Calculated properties

hexagonal TiMoTe4 (titanium molybdenum telluride) [P-6m2, No. 187], +4.5% shear strain between [11-20] and [0001] by LDA -> calculated band gap 0.00 eV
hexagonal W3HfS8 (tungsten hafnium sulfide) [P-6m2, No. 187] by PBE -> density of states within about 0.4 eV of the Fermi level 0.094 states/eV per atom
monoclinic PdPtGeSi [Pm, No. 6] by PBE -> lattice constant a 5.718 Å, lattice constant b 3.639 Å, lattice constant c 6.152 Å, density 10.44 g/cm³, mean distance to the nearest neighbour 2.462 Å, β of the conventional cell 90.49 °
monoclinic Ba3SrCo4O12 (barium strontium cobalt oxide) [Pm, No. 6], spins ferromagnetic by PBEsol -> net magnetic moment 0.20 μB per atom
orthorhombic intermetallic CoCu2Al3 [Fmm2, No. 42] by PBE (remark: doubtful: it includes the strain energy of another functional's geometry) -> formation energy -0.10 eV per atom
RbCa2V3O10 [P4/mmm] by PBE+U -> volume 12.8 Å³ per atom
MnVO3 [R-3] by SevenNet-0 (machine-learned potential) (remark: doubtful: the cell is unstable against strain in DFT) -> elastic constant C11 190.1 GPa, elastic constant C12 159.3 GPa, elastic constant C13 101.4 GPa, elastic constant C33 179.9 GPa, elastic constant C44 25.60 GPa
trigonal In5ScN6 (indium scandium nitride) [P31m, No. 157] by GFN1-xTB (tight binding) (remark: without LO-TO splitting) -> highest zone-center phonon frequency 543 cm⁻¹
tetragonal SiZr2TiO8 [I-4, No. 82] by WC -> formation energy -3.33 eV per atom
cubic intermetallic Co2BeGa [Fm-3m, No. 225], on the lattice of Co2MnGa by PBEsol -> mean Fermi velocity 3.592 10⁵ m/s, largest spin moment on one atom 0.000 μB, Drude plasma energy (mean over directions) 4.935 eV, resistivity times mean free path, ρλ (mean over directions) 10.12 10⁻¹⁶ Ω m²
rhombohedral intermetallic Ta3Nb3Pb2 [R32, No. 155], +1.2% biaxial strain in the (0001) plane by PBE -> strain normal to the (0001) plane -1.580 %
rhombohedral LaRu2BiO6 (lanthanum ruthenium bismuth oxide) [R32, No. 155] by PBEsol -> density 8.935 g/cm³, mean distance to the nearest neighbour 2.092 Å, lattice constant a 5.737 Å, lattice constant c 12.64 Å, mean distance from the Ru site to its 6 nearest neighbours 2.033 Å
trigonal Ga4N3P [P3m1, No. 156] by PBEsol -> density of states within about 0.2 eV of the Fermi level 0.060 states/eV per atom
tetragonal Co3Pt2Si10 (cobalt platinum silicide) [I4/mmm, No. 139], -1.5% biaxial strain in the (100) plane by TPSS -> density of states within about 0.4 eV of the Fermi level 0.226 states/eV per atom
orthorhombic NdCoB2 (neodymium cobalt boride) [Pmn21, No. 31] by PBE -> density of states within about 0.2 eV of the Fermi level 1.396 states/eV per atom, spin polarisation near the Fermi level 68.52 %, largest spin moment on one atom 3.182 μB
hexagonal ZrN (zirconium nitride) [P63/mmc, No. 194] by rev-vdW-DF2 -> formation energy -1.92 eV per atom [measured: ZrN (Fm-3m): formation enthalpy -365.5 kJ/mol (298 K)]